| Formula | Space group | Case | Functional | Result |
|---|---|---|---|---|
| SrHf4(AsO4)6 | #148 | (10-14) slab, terminated by O over Hf2O2 | DFT-r2SCAN | offset of occupied surface levels above the VB edge 1.03 eV; surface LUMO depth below the bulk conduction band minimum 0.34 eV; tensile surface stress τ averaged over in-plane directions 0.3 N/m |
| Mn2Fe(CN)6 | #162 | (10-11) slab, terminated by a half layer of N over C, a half layer of N and MnC | DFT-r2SCAN | offset of occupied surface levels above the VB edge 0.45 eV; surface LUMO depth below the bulk conduction band minimum 0.19 eV; tensile surface stress τ averaged over in-plane directions 0.4 N/m |
| perovskite Mn2CrSbO6 | - | (0 0 1) slab, terminated by a half layer of Mn2O2 over 2 O | r2SCAN+U | offset of occupied surface levels above the VB edge 0.75 eV; surface LUMO depth below the bulk conduction band minimum 0.48 eV; tensile surface stress τ averaged over in-plane directions 1.0 N/m |
| zircon-type TaBO4 | - | (1 1 0) slab, terminated by 2 O over TaB | DFT-r2SCAN | offset of occupied surface levels above the VB edge 0.21 eV; tensile surface stress τ averaged over in-plane directions 3.7 N/m |
| Mo2NCl7 | P-1 | (10-1) surface, ending in half a plane of N over 2 Cl, 2 Cl, MoCl2, Mo, 2 Cl, Mo, MoCl2, 2 Cl, 2 Cl, 2 N, 2 Cl, 2 Cl, MoCl2 and Mo | r2SCAN+U+rVV10 | offset of occupied surface levels above the VB edge 0.25 eV; tensile surface stress τ averaged over in-plane directions 0.0 N/m |
| Ba3SrF8 | I4/mmm | (102) surface, ending in Ba3SrF8 over Ba3SrF8 | DFT-r2SCAN | offset of occupied surface levels above the VB edge 0.47 eV; tensile surface stress τ averaged over in-plane directions 0.3 N/m |
| K4Nb2Si8O23 | P-1 | (110) surface, ending in O over K, KO, Si and O | DFT-r2SCAN | offset of occupied surface levels above the VB edge 1.29 eV; tensile surface stress τ averaged over in-plane directions 0.9 N/m |
| Na2Cu5Si4O14 | P-1 | (122) surface, ending in O (out of SiO) over O, Si, Si (out of SiO) and O | DFT-r2SCAN | offset of occupied surface levels above the VB edge 0.15 eV; surface LUMO depth below the bulk conduction band minimum 0.85 eV; tensile surface stress τ averaged over in-plane directions 0.8 N/m |
| olivine-type CaYGaO4 | #62 | (3 0 1) slab, terminated by O over O and Ga | DFT-r2SCAN | offset of occupied surface levels above the VB edge 0.73 eV; surface LUMO depth below the bulk conduction band minimum 0.18 eV; tensile surface stress τ averaged over in-plane directions -0.1 N/m |
| Ca2BeSi2O7 | P-421m | (101) surface, ending in O over Ca, 2 O, Si and BeO | DFT-r2SCAN | offset of occupied surface levels above the VB edge 0.72 eV; surface LUMO depth below the bulk conduction band minimum 0.31 eV; tensile surface stress τ averaged over in-plane directions 0.6 N/m |
| rubidium cadmium zirconium fluoride (RbCdZrF7) | #63 | (1 1 0) slab, terminated by a half layer of Rb over F | DFT-r2SCAN | offset of occupied surface levels above the VB edge 0.66 eV; tensile surface stress τ averaged over in-plane directions 0.1 N/m |
| zinc aluminum oxide (ZnAl10O16) | #160 | (11-20) slab, terminated by a half layer of Al4O8 over ZnAl6O8 | DFT-r2SCAN | offset of occupied surface levels above the VB edge 0.21 eV; surface LUMO depth below the bulk conduction band minimum 0.88 eV; tensile surface stress τ averaged over in-plane directions 0.3 N/m |
| beta-LiGaO2 | - | (1 0 0) slab, terminated by LiGaO2 over LiGaO2 | DFT-r2SCAN | offset of occupied surface levels above the VB edge 1.24 eV; surface LUMO depth below the bulk conduction band minimum 0.18 eV; tensile surface stress τ averaged over in-plane directions -1.1 N/m |
| BaLaCuTe3 | Pnma | (001) surface, ending in Ba over Te | r2SCAN+rVV10 | offset of occupied surface levels above the VB edge 0.13 eV; tensile surface stress τ averaged over in-plane directions -0.5 N/m |
| In2W3O12 | Pbcn | (100) surface, ending in O over O and WO | DFT-r2SCAN | offset of occupied surface levels above the VB edge 0.48 eV; surface LUMO depth below the bulk conduction band minimum 0.15 eV; tensile surface stress τ averaged over in-plane directions 0.8 N/m |
| YCrSeO6 | P-31c | (10-12) surface, ending in O over 2 O, O, CrSe and 2 O | r2SCAN+U | offset of occupied surface levels above the VB edge 1.18 eV; surface LUMO depth below the bulk conduction band minimum 0.41 eV; tensile surface stress τ averaged over in-plane directions 1.3 N/m |
| olivine-type LiMgAsO4 | - | (1 0 0) slab, terminated by Mg over 2 O | DFT-r2SCAN | offset of occupied surface levels above the VB edge 0.43 eV; tensile surface stress τ averaged over in-plane directions -1.4 N/m |
| Mg2GaPN4 | #31 | (0 1 0) slab, terminated by 2 Mg over 2 N | DFT-r2SCAN | offset of occupied surface levels above the VB edge 0.20 eV; surface LUMO depth below the bulk conduction band minimum 0.60 eV; tensile surface stress τ averaged over in-plane directions 0.0 N/m |
| LiNbO3-type ZnTiO3 | #161 | (11-20) slab, terminated by 2 O over O | DFT-r2SCAN | offset of occupied surface levels above the VB edge 0.32 eV; surface LUMO depth below the bulk conduction band minimum 0.13 eV; tensile surface stress τ averaged over in-plane directions 0.8 N/m |
| Ba2P2S6 | P21/c | (010) surface, ending in half a plane of S over half a plane of S and P | r2SCAN+rVV10 | offset of occupied surface levels above the VB edge 0.24 eV; tensile surface stress τ averaged over in-plane directions -0.3 N/m |
| magnesium niobium oxide (Mg3Nb2O8) | #64 | (0 1 0) slab, terminated by a half layer of MgO2 over 2 O | DFT-r2SCAN | offset of occupied surface levels above the VB edge 0.74 eV; tensile surface stress τ averaged over in-plane directions -1.5 N/m |
| K2MoOCl5 | #62 | (1 0 0) slab, terminated by a half layer of Cl over Cl | r2SCAN+rVV10 | offset of occupied surface levels above the VB edge 0.26 eV; tensile surface stress τ averaged over in-plane directions 0.0 N/m |
| CaLaCuSe2S | Cmcm | (001) surface, ending in half a plane of CaCuS over Se | DFT-r2SCAN | offset of occupied surface levels above the VB edge 0.51 eV; tensile surface stress τ averaged over in-plane directions 0.0 N/m |
| barium calcium telluride (Ba2CaTe3) | #164 | (10-10) slab, terminated by BaTe over CaTe | r2SCAN+rVV10 | offset of occupied surface levels above the VB edge 0.61 eV; tensile surface stress τ averaged over in-plane directions 0.4 N/m |